First-principles data

DFT-r2SCAN gives MnFeS2 (P-4m2) a mass per unit volume of 3.61 g/cm3, an energy above the lowest-energy combination of other phases of 30 meV/atom and a crystal binding energy relative to isolated atoms of 4.25 eV atom⁻¹.